Calculated properties

monoclinic (P21/c) HfO2 with La on 12.5% of the cation sites, Si on 6.25% of the cation sites and compensating vacancies on 3.12% of the O sites, stress-free, one quasi-random Hf26La4Si2O62 cell by r2SCAN+rVV10 (remark: a more distorted form of the stress-free monoclinic phase is lower) → mean net Bader charge of La 2.15 e, mean net Bader charge of Hf 2.71 e, mean net Bader charge of Si 3.30 e, mean net Bader charge of O -1.38 e